First-principles data

pristine Mo(110), reaction MoOF4 → MoF4* + O* at a full inhibitor layer of acetic acid (bound by AcOH → C2H3O* + O* + ½ H2; 3.9 per nm²), 10 Pa gas pressure, 1.54 nm² cell by transition-state theory on optB88-vdW//r2SCAN+rVV10 (remark: not checked against measurements; no saddle was found; the product can fall back, so it assumes a further step that takes 1 s; the products lie above the transition state; with estimated vibrations) → log10 of the net rate per site in s⁻¹ at 250 °C, ignoring competing reactions -1.8, log10 of the net rate per site in s⁻¹ at 400 °C, ignoring competing reactions -3.1, log10 of the net rate per site in s⁻¹ at 550 °C, ignoring competing reactions -4.9